Simulation summary

[r2SCAN] Nb3LiO6 (P63/mcm): B_0 = 104 GPa
[rev-vdW-DF2, with faces that a learned potential relaxed and DFT didn't] Zr5Pb6Se16 (C2/m): E_f (5 nm NP, from slabs relaxed by MLIP, not DFT) = -0.887 eV/atom
[r2SCAN] Zn3PtNiSi (F-43m): mean atomic volume = 13.8 Å³ per atom
[r2SCAN+U] FeLi2O2 (C2/m): magnetic moment = 0.00 μ_B/atom
[r2SCAN] Fe2Ga (Pnma): magnetic moment = 1.67 μ_B/atom
[the study of doping limits (r2SCAN, against HSE06's band edges)] Mg2C3 (C2/m): n-type dopability limit below the conduction-band minimum (CBM) = 0.11 eV, p-type Fermi-level pinning energy above the valence-band maximum = 0.32 eV, higher of the two doping limits, each measured into the gap from its band edge = 0.32 eV
[HSE06] AlZn4CuS6 (C222): mean atomic volume = 19.5 Å³ per atom
[r2SCAN] AlMoSi (P3212): mean atomic volume = 14.2 Å³ per atom
[r2SCAN+rVV10] ordered GaSb0.5As0.5 (Pmc21): magnetic moment = 0.00 μ_B/atom
[r2SCAN] Al2TaTi3 (P-6m2): magnetic moment = 0.00 μ_B/atom
[HSE06] NbCuSe2 (Pnnm): calculated band gap = 0.23 eV
[r2SCAN+rVV10] InRbAsTe (Cmcm): density ρ = 4.46 g/cc, decomposition energy ΔE_d (compound minus competing phases) = 126 meV/atom, cohesive energy = 2.88 eV/atom